rhombohedral antimony tritelluride, As interstitial by r2SCAN+rVV10 => nearest-neighbour As–Te distance, charge state +3 2.86 Å